First-principles data

* pyrite-type RuS2 in Pa-3, temperature: 600, bands: hse06, doping: 21: Boltzmann transport with scattering in proportion to the density of states (r2SCAN's bands fitted to HSE06's, with spin-orbit coupling) Seebeck coefficient at 600 K and a hole concentration of 10²¹ cm⁻³ with a scattering rate proportional to the density of states 234 uV/K
* Cs2Te in Pnma, temperature: 600, bands: hse06, doping: 21: Boltzmann transport with scattering in proportion to the density of states (r2SCAN's bands fitted to HSE06's, with spin-orbit coupling) Seebeck coefficient at 600 K and a hole concentration of 10²¹ cm⁻³ with a scattering rate proportional to the density of states 33 uV/K
* Tl4PbTe3 in I4/mcm, temperature: 600, bands: hse06, doping: 21: Boltzmann transport with scattering in proportion to the density of states (r2SCAN's bands fitted to HSE06's, with spin-orbit coupling) Seebeck coefficient at 600 K and a hole concentration of 10²¹ cm⁻³ with a scattering rate proportional to the density of states -47 uV/K
* cubic perovskite cesium cadmium bromide in Pm-3m, temperature: 600, doping: 21: scattering in proportion to the density of states in r2SCAN with spin-orbit coupling Seebeck coefficient at 600 K and a hole concentration of 10²¹ cm⁻³ with a scattering rate proportional to the density of states 89 uV/K
* Ag3PSe4 in C2, temperature: 600, bands: hse06, doping: 21: Boltzmann transport with scattering in proportion to the density of states (r2SCAN's bands fitted to HSE06's, with spin-orbit coupling) Seebeck coefficient at 600 K and a hole concentration of 10²¹ cm⁻³ with a scattering rate proportional to the density of states 104 uV/K
* ZnAl2SnN4 in I-4, temperature: 600, bands: hse06, doping: 21: Boltzmann transport with scattering in proportion to the density of states (r2SCAN's bands fitted to HSE06's, with spin-orbit coupling) Seebeck coefficient at 600 K and a hole concentration of 10²¹ cm⁻³ with a scattering rate proportional to the density of states 117 uV/K